DFT results

FeSi-type RuSi [P213], at 4.5 GPa by PBE → V/N 13.0 Å^3/atom
CdZnSe<sub>2</sub> [R3m] by SevenNet-l3i5+D3(BJ) (machine-learned potential) → V/N 25.6 Å^3/atom
TaNbN<sub>2</sub> [P-6m2], +1.5% strain applied along the [11-20] axis by LDA → V/N 10.6 Å^3/atom
PbCaHf2O6 [P4/mmm], at 6 GPa by PET-MAD-S 1.6 (machine-learned potential) → V/N 13.4 Å^3/atom